Task: estimate the r2SCAN+rVV10 result for the (11-20) surface of IrRh2CoAl4 in R-3m (4.2 Å film) (remark: doubtful: it includes the strain energy of another functional's geometry).
Answer: surface energy 2.4 J/m²

Q: What does PET-OMat-S (machine-learned potential) give for Co$_8$CN$_3$ in C2/m?
A: The volume is 9 Å³ per atom.

Q: What does PBEsol give for YFe4As2 in P42/mnm?
A: The magnetic moment is 0.3 μB per atom.

Q: What does HSE06 give for a neutral Nb vacancy (next to 3 Nb and 5 Ru) in Nb2Ru in P-3m1 (54-atom cell)?
A: The density of states within about 0.4 eV of the Fermi level is 0.440 states/eV per atom.